Simulation summary

| Crystal | Symmetry | Case | Functional | Remark | Result | lab value |
|---|---|---|---|---|---|---|
| delafossite CuInO2 | R-3m | - | r²SCAN+U | - | formation enthalpy -1.42 eV per atom | - |
| tetragonal TiHgCu2S4 | P-42m | (112) surface plane | r²SCAN | may be polar | surface energy 0.52 J m⁻² | - |
| rhombohedral Al2GaSi2As3 | R3m | - | r²SCAN+rVV10 | - | formation enthalpy -0.38 eV per atom | - |
| hexagonal MoLa3C3 | P6_3/m | - | r²SCAN | - | volume 21.6 Å³ per atom | - |
| NiGe(BO3)2 | R-3 | temperature: 300 | Boltzmann equation in PET-OMat, on a structure that the potential relaxed and DFT didn't | without scattering by spins | direction-averaged lattice thermal conductivity at 300 K from the phonon BTE with a machine-learning interatomic potential 15.78 W/mK; maximum directional lattice thermal conductivity κ_lat at T = 300 K (BTE with MLIP force constants) 17.18 W/mK; Boltzmann-transport lattice thermal conductivity κ_l along the poorest-conducting direction at 300 K from a machine-learned force field 12.98 W/mK; ratio of κ_L along the most conductive direction to that along the least conductive at 300 K (Boltzmann transport, ML interatomic potential) 1.32; average lattice thermal conductivity without isotope scattering at 300 K from the Boltzmann transport equation with a machine-learned interatomic potential 16.29 W/mK; 300 K lattice thermal conductivity (LTC) along a from the Peierls–Boltzmann equation using a machine-learned potential 17.18 W/mK | - |
| trigonal Ir2Rh4Pt3Ni3O18 | P3 | - | r²SCAN+U | - | B_0 234 GPa | - |
| orthorhombic Al4Be2Ni | Cmcm | - | PBEsol | - | B_0 114 GPa | - |
| rhombohedral Mg3Sb2 | R-3c | - | r²SCAN+rVV10 | - | mass per unit volume 3.87 g/cm³; atomization energy per atom 2.65 eV per atom | Mg3Sb2 (P-3m1): density 3.99 g/cm³ |
| trigonal SnPt2S6 | P3m1 | - | r²SCAN+rVV10 | - | mass per unit volume 6.33 g/cm³; atomization energy per atom 4.26 eV per atom | - |
| monoclinic Sm2O4 | C2/m | - | r²SCAN | - | formation enthalpy -3.15 eV per atom | - |
| rhombohedral AlInZn3O6 | R3m | - | r²SCAN | - | modulus of rigidity 57 GPa; elastic modulus (E) 153 GPa | - |
| tetragonal Sn6ZnMg5Sb12 | I-4 | wavelength: 850, thickness: 1000, diameter: 20, bias: 1, gap: HSE06, bands: hse06 | a photodiode's simulation (drift-diffusion, with HSE06's gap and carriers and r²SCAN's spectrum) | - | photodiode f_3dB 49.58 GHz; QE at 850 nm 100 %; bandwidth-efficiency product 49.58 GHz; saturation photocurrent per unit area 3564.1 A/cm² | - |